{"compound": "Al₂SbAs", "space_group": "P4̄m2, no. 115", "system": "interstitial Mo, ordered alloy", "method": "DD-RSH-CAM", "distance from the Mo atom to its nearest neighbour, Al (charge +2) [Å]": 2.71, "distance from the Mo atom to its nearest neighbour, Al (charge +1) [Å]": 2.64, "distance from the Mo atom to its nearest neighbour, Al (charge 0) [Å]": 2.63}